First-principles data

GeCSi6 (R3); DFT (PBEsol) (remark: doubtful: it includes the strain energy of another functional's geometry); alloy formation enthalpy from the R-3 parent compounds GeSi3 and CSi3 135.9 meV per atom